First-principles data

The V_N–H_i center in hexagonal gallium nitride (N↑ − N↓ equivalent to 1 μB at q = +1 and 0 μB at q = 0) was studied in HSE06 (remark: one charge is never the lowest (negative U)), where its generalised configuration coordinate offset ΔQ between the +1 and 0 charge states equals 3.24 amu^½ Å and its largest shift in atomic position between the relaxed +1 and 0 charge states equals 0.45 Å.

Within HSE06-D3(BJ)//r²SCAN+rVV10, the etch step (*Si)2(*SiF)SiF + ClF(g) → (*Si)(*SiF)SiF2 + *SiCl (ClF breaking the Si-Si back bond) on F-terminated Si(100)-(2×1) (one F per dimer atom) (A_cell = 1.18 nm²) (remark: its k-points omit Γ, so the gap may be too wide) is found to have a calculated Eg of the thin slab before reaction, surface states included of 1.88 eV, an energy of the highest occupied state of the initial slab, referenced to vacuum of -7.12 eV, a lowest unoccupied orbital energy of the initial slab on the absolute vacuum scale of -5.24 eV, a calculated thin-slab band gap including surface states at the transition state of 1.01 eV and a calculated HOMO–LUMO gap of the thin slab with the reaction products adsorbed, including surface states of 2.03 eV.